Simulation summary

compound	symmetry	case	theory	computed direct gap E_g,dir [eV]
Na₂LiSbSe₄	I4̄, no. 82	with the lattice vectors of Na₂LiPSe₄	r2SCAN	1.601